Simulation summary

r2SCAN ΔSCF predicts that a-InGaZnO$_4$ (cooling rate 3 K/ps) (defect-free) (remark: such values missed their lab check; a learned potential made the glass) has a change in the average O 1s minus Ga 2p core-level binding-energy separation with respect to crystalline β-Ga$_2$O$_3$, mean over 8 quenched samples of -0.25 eV, a change in mean BE(O 1s) − BE(Ga 2p), quenched minus crystalline β-Ga$_2$O$_3$, lowest of 8 quenched samples of -0.30 eV, a Δ(mean ΔBE O 1s − Ga 2p) vs crystalline β-Ga$_2$O$_3$, highest among 8 quenched samples of -0.17 eV, a sample-to-sample variation (1σ) of the shift in the average O 1s minus Ga 2p binding-energy separation for 8 quenched samples of 0.04 eV, a sample-averaged shift (8 quenched samples) in the mean O 1s minus In 3d binding-energy difference, referenced to crystalline In$_2$O$_3$ of 0.14 eV and a change in the mean O 1s − In 3d binding-energy difference relative to crystalline In$_2$O$_3$, lowest of 8 quenched samples of 0.00 eV. r2SCAN ΔSCF predicts that amorphous Ga$_2$O$_3$ (defect-free) (remark: such values missed their lab check; a learned potential made the glass) has a change in the average O 1s minus Ga 2p core-level binding-energy separation with respect to crystalline β-Ga$_2$O$_3$, mean over 8 quenched samples of -0.09 eV, a change in mean BE(O 1s) − BE(Ga 2p), quenched minus crystalline β-Ga$_2$O$_3$, lowest of 8 quenched samples of -0.12 eV, a Δ(mean ΔBE O 1s − Ga 2p) vs crystalline β-Ga$_2$O$_3$, highest among 8 quenched samples of -0.05 eV and a sample-to-sample variation (1σ) of the shift in the average O 1s minus Ga 2p binding-energy separation for 8 quenched samples of 0.03 eV.